Calculated properties

Formula & Space group & Functional & Mean atomic volume [Å^3/atom] \\
\hline
Hf$_{4}$Ni$_{2}$Al$_{5}$ & P2/m & DFT (r2SCAN) & 17.3 \\
Mg2AgAu & P4/mmm & DFT (r2SCAN) & 17.8 \\